First-principles data

Calculations on BaSrHf2O6 (P4/mmm) with DFT (LDA) (remark: doubtful) yield a hole effective mass (harmonic mean over directions) of 1.209 m₀.
Calculations on ScIn2AlO6 (Cm) with DFT (LDA) (remark: doubtful) yield a hole effective mass (harmonic mean over directions) of 3.224 m₀.
Calculations on Sn₂GeSi₃N₈ (No. 6) with PBE+D3 yield a hole effective mass (harmonic mean over directions) of 1.482 m₀.
With DFT (PBEsol), we obtain for InAlO₃ (No. 194) (at 3 GPa) a hole effective mass (harmonic mean over directions) of 1.446 m₀.
With RPBE+D4, we obtain for luzonite-type Ga₀.₇₅Al₀.₂₅As (-1.2% biaxial strain in the (001) plane) a hole effective mass (harmonic mean over directions) of 0.154 m₀, a strain energy Es of 2.274 meV per atom and a mean in-plane normal stress in the tension-positive convention of -1.381 GPa.
Calculations on α-Sr₃P₂O₈ (+0.8% biaxial strain in the (0001) plane) with mBJ yield a hole effective mass (harmonic mean over directions) of 2.442 m₀.
Calculations on B₆N₅P (No. 146) with DFT (PBEsol) yield a hole effective mass (harmonic mean over directions) of 1.214 m₀, a Hill shear modulus of 295.8 GPa, an isotropic Young's modulus in the Voigt–Reuss–Hill (VRH) scheme of 676.7 GPa, an elastic stiffness c11 of 754.2 GPa and an elastic stiffness c12 of 131.4 GPa.
Calculations on rutile TiO2 (P42/mnm) with DFT (PBE) yield a hole effective mass (harmonic mean over directions) of 3.179 m₀. Experiment gives TiO2 (anatase, I41/amd) a hole mass of 0.8 m_e.
With DFT (LDA), we obtain for ScYAl₂O₆ (No. 164) (+0.8% biaxial strain in the (11-20) plane) a hole effective mass (harmonic mean over directions) of 1.148 m₀.
With WC, we obtain for La₂ScAlN₄ (No. 160) (remark: doubtful: the gap is so narrow that the bands may be inverted) a hole effective mass (harmonic mean over directions) of 0.756 m₀.
With DFT (PBEsol), we obtain for InGa₂N₃ (No. 156) a hole effective mass (harmonic mean over directions) of 0.287 m₀.
With vdW-DF-C09, we obtain for Y₂ScInN₄ (No. 160) (-3% biaxial strain in the (0001) plane) a hole effective mass (harmonic mean over directions) of 0.419 m₀.
Calculations on ordered W₀.₅Mo₀.₅S₂ (No. 187) (+2.4% biaxial strain in the (0001) plane) with DFT (r2SCAN) yield a hole effective mass (harmonic mean over directions) of 0.570 m₀.
With revPBE, we obtain for orthorhombic tridymite (silica) (No. 20) (+4.5% uniaxial strain along [010], other dimensions held) (remark: doubtful) a hole effective mass (harmonic mean over directions) of 7.912 m₀.
With DFT (PBE), we obtain for Pb5SnS4Se2 (C2/m) (remark: doubtful: the gap is so narrow that the bands may be inverted) a hole effective mass (harmonic mean over directions) of 0.121 m₀.
Calculations on KLiTaNbO6 (R3) with DFT (PBE) (remark: doubtful) yield a hole effective mass (harmonic mean over directions) of 2.053 m₀.